- chalcopyrite MgSiAs2: a model fitted to full electron-phonon transport (PBEsol, on bands fitted to HSE06's) maximum n-type power factor (direction-averaged, from a model fitted to full matrix elements) 12 μW/(cm K²)
- Zn2TeS in P-4m2, no. 115: a model fitted to full electron-phonon transport (PBEsol, on bands fitted to HSE06's, with spin-orbit coupling) maximum n-type power factor (direction-averaged, from a model fitted to full matrix elements) 5.6 μW/(cm K²)
- Al2GeSe in I-42d: a model fitted to full electron-phonon transport (PBEsol, on bands fitted to HSE06's) maximum n-type power factor (direction-averaged, from a model fitted to full matrix elements) 15 μW/(cm K²)
- InSiO3 in P-31m, no. 162: a model fitted to full electron-phonon transport (PBEsol, on bands fitted to HSE06's) maximum n-type power factor (direction-averaged, from a model fitted to full matrix elements) 3.8 μW/(cm K²)
- PtS2 in R-3m: a model fitted to full electron-phonon transport (PBEsol, on bands fitted to HSE06's, with spin-orbit coupling) maximum n-type power factor (direction-averaged, from a model fitted to full matrix elements) 37 μW/(cm K²)
- chalcopyrite InLiTe2, carriers: electrons: a model fitted to full electron-phonon transport (PBEsol, on bands fitted to HSE06's, with spin-orbit coupling) maximum n-type power factor (direction-averaged, from a model fitted to full matrix elements) 5.9 μW/(cm K²)
- MoSe2 in R3m, no. 160: a model fitted to full electron-phonon transport (PBEsol, on bands fitted to HSE06's, with spin-orbit coupling) (remark: not converged) maximum n-type power factor (direction-averaged, from a model fitted to full matrix elements) 43 μW/(cm K²)
- AgBaSeF in P4/nmm, no. 129: a model fitted to full electron-phonon transport (PBEsol, on bands fitted to HSE06's) maximum n-type power factor (direction-averaged, from a model fitted to full matrix elements) 2.0 μW/(cm K²)
- ErRbO2 in R-3m, no. 166: a model fitted to full electron-phonon transport (PBEsol, on bands fitted to HSE06's) (remark: not converged) maximum n-type power factor (direction-averaged, from a model fitted to full matrix elements) 7.6 μW/(cm K²)
- chalcopyrite CdSiAs2: a model fitted to full electron-phonon transport (PBEsol, on bands fitted to HSE06's) maximum n-type power factor (direction-averaged, from a model fitted to full matrix elements) 18 μW/(cm K²)
- Cd2K3SbO6 in C2/m, no. 12: a model fitted to full electron-phonon transport (PBEsol, on bands fitted to HSE06's) maximum n-type power factor (direction-averaged, from a model fitted to full matrix elements) 2.2 μW/(cm K²)
- defect chalcopyrite In2CdTe4: a model fitted to full electron-phonon transport (PBEsol, on bands fitted to HSE06's, with spin-orbit coupling) maximum n-type power factor (direction-averaged, from a model fitted to full matrix elements) 9.9 μW/(cm K²)
- Ag2Ga2SeS3 in C2: a model fitted to full electron-phonon transport (PBEsol, on bands fitted to HSE06's, with spin-orbit coupling) maximum n-type power factor (direction-averaged, from a model fitted to full matrix elements) 5.9 μW/(cm K²)
- SnGa2MgN4 in Pmn21, no. 31, carriers: electrons: a model fitted to full electron-phonon transport (PBEsol, on bands fitted to HSE06's) maximum n-type power factor (direction-averaged, from a model fitted to full matrix elements) 14 μW/(cm K²)
- B3 BeTe, carriers: electrons: a model fitted to full electron-phonon transport (PBEsol, on bands fitted to HSE06's) maximum n-type power factor (direction-averaged, from a model fitted to full matrix elements) 38 μW/(cm K²)
- zincblende MgSe: a model fitted to full electron-phonon transport (PBEsol, on bands fitted to HSE06's) maximum n-type power factor (direction-averaged, from a model fitted to full matrix elements) 3.4 μW/(cm K²)
- Ag2S in Cmcm, no. 63: a model fitted to full electron-phonon transport (PBEsol, on bands fitted to HSE06's) maximum n-type power factor (direction-averaged, from a model fitted to full matrix elements) 8.7 μW/(cm K²)
- BeZnO2 in I-42d, no. 122: a model fitted to full electron-phonon transport (PBEsol, on bands fitted to HSE06's) maximum n-type power factor (direction-averaged, from a model fitted to full matrix elements) 5.0 μW/(cm K²)
- AlGaCu2Te4 in I-4, no. 82: a model fitted to full electron-phonon transport (PBEsol, on bands fitted to HSE06's, with spin-orbit coupling) (remark: not converged) maximum n-type power factor (direction-averaged, from a model fitted to full matrix elements) 22 μW/(cm K²)
- Cs2AgAlCl6 in Fm-3m, carriers: both: a model fitted to full electron-phonon transport (PBEsol, on bands fitted to HSE06's) maximum n-type power factor (direction-averaged, from a model fitted to full matrix elements) 1.3 μW/(cm K²)
- Al2GaAgAs2Te2 in P-4m2, no. 115, carriers: electrons: a model fitted to full electron-phonon transport (PBEsol, on bands fitted to HSE06's, with spin-orbit coupling) maximum n-type power factor (direction-averaged, from a model fitted to full matrix elements) 14 μW/(cm K²)
- ScAlCO in P63mc: a model fitted to full electron-phonon transport (PBEsol, on bands fitted to HSE06's) maximum n-type power factor (direction-averaged, from a model fitted to full matrix elements) 24 μW/(cm K²)
- InMg2AgTe4 in I-42m, no. 121: a model fitted to full electron-phonon transport (PBEsol, on bands fitted to HSE06's, with spin-orbit coupling) maximum n-type power factor (direction-averaged, from a model fitted to full matrix elements) 7.6 μW/(cm K²)
- ZnCdSe2 in P-4m2, no. 115: a model fitted to full electron-phonon transport (PBEsol, on bands fitted to HSE06's) maximum n-type power factor (direction-averaged, from a model fitted to full matrix elements) 5.6 μW/(cm K²)